Simulation summary

Task: estimate the PBEsol ΔSCF on r²SCAN geometries result for a Zr atom (bonded to 5 O at 2.03 to 2.33 Å and 1 H at 2.11 Å; bonded to the added H; 3.0 Å into the orthorhombic Hf0.5Zr0.5O2 from the electrode's outer plane that the polarization points away from) at interstitial H (1.5 Å into the orthorhombic Hf0.5Zr0.5O2 from the electrode's outer plane that the polarization points away from) in a stack of W(001)/Hf$_{0.5}$Zr$_{0.5}$O$_2$/W(001) heterostructure with Hf$_{0.5}$Zr$_{0.5}$O$_2$ in the orthorhombic phase (remark: atoms' shifts narrowly missed their lab check; one small model of the interface; a final state screened by an electron from the metal, up to 1 eV under the poorly screened one; the oxide's binding energies are probably too high).
Answer: Zr 3d XPS binding energy difference (solid vs. Fermi level minus gas-phase ZrF$_4$ vs. vacuum level) -9.50 eV